First-principles data

We ran r²SCAN+rVV10 on amorphous Si0.86Ca0.14O1.24N0.41 (remark: a learned potential made the glass) and found that its density is 2.54 g cm⁻³.

When amorphous (Ta2O5)0.351(GeO2)0.649 is calculated with r²SCAN+rVV10 (remark: a learned potential made the glass), the harmonic specific heat at 100 K is 0.155 J/g·K, the harmonic specific heat at 150 K is 0.225 J/g·K, the harmonic specific heat at 200 K is 0.280 J/g·K, the harmonic specific heat at 250 K is 0.322 J/g·K, the harmonic specific heat at 300 K is 0.355 J/g·K and the harmonic specific heat at 400 K is 0.400 J/g·K.

When amorphous Sb54Ge15Se31 is calculated with r²SCAN+rVV10 (remark: a learned potential made the glass; this method failed its lab check; its conductivities tend to be low), the Allen-Feldman thermal conductivity at 100 K is 0.150 W/mK, the Allen-Feldman thermal conductivity at 150 K is 0.157 W/mK, the Allen-Feldman thermal conductivity at 200 K is 0.159 W/mK, the Allen-Feldman thermal conductivity at 250 K is 0.161 W/mK, the Allen-Feldman thermal conductivity at 400 K is 0.162 W/mK and the Allen-Feldman thermal conductivity at 500 K is 0.162 W/mK.

When amorphous B74H18N8 (mass density 2.446 g cm⁻³) is calculated with r²SCAN+rVV10 (remark: a learned potential made the glass; the glass is under strong stress; this method failed its lab check; its conductivities tend to be low), the Allen-Feldman thermal conductivity at 100 K is 0.446 W/mK, the Allen-Feldman thermal conductivity at 150 K is 0.786 W/mK, the Allen-Feldman thermal conductivity at 200 K is 1.09 W/mK, the Allen-Feldman thermal conductivity at 250 K is 1.34 W/mK, the Allen-Feldman thermal conductivity at 400 K is 1.81 W/mK and the Allen-Feldman thermal conductivity at 500 K is 1.98 W/mK.

We ran r²SCAN+rVV10 on amorphous (Ta2O5)0.57(La2O3)0.43 (remark: a learned potential made the glass; this method failed its lab check; its conductivities tend to be low) and found that its Allen-Feldman thermal conductivity at 600 K is 0.768 W/mK.

We ran r²SCAN+rVV10 on amorphous Nb78Ga15Ti7 oxide (remark: a learned potential made the glass; the cells have voids; this method failed its lab check; its conductivities tend to be low) and found that its Allen-Feldman thermal conductivity at 100 K is 0.405 W/mK, its Allen-Feldman thermal conductivity at 150 K is 0.549 W/mK, its Allen-Feldman thermal conductivity at 200 K is 0.649 W/mK, its Allen-Feldman thermal conductivity at 250 K is 0.721 W/mK, its Allen-Feldman thermal conductivity at 400 K is 0.842 W/mK and its Allen-Feldman thermal conductivity at 500 K is 0.882 W/mK.

We ran r²SCAN+rVV10 on amorphous In2O3–SnO2–ZnO (22.7 mol% In2O3, 44.2 mol% SnO2, 33.1 mol% ZnO) (remark: a learned potential made the glass; this method failed its lab check; its conductivities tend to be low) and found that its Allen-Feldman thermal conductivity at 600 K is 0.921 W/mK.

When amorphous Hf0.4Y0.23Al0.21Zr0.16O1.6N0.12 is calculated with r²SCAN+rVV10 (remark: a learned potential made the glass), the Cahill-Watson-Pohl minimum thermal conductivity at T = 300 K is 1.0 W/mK, the high-temperature k_min from the Cahill model is 1.1 W/mK, the longitudinal elastic wave speed is 5.43 km/s and the vT is 2.82 km/s.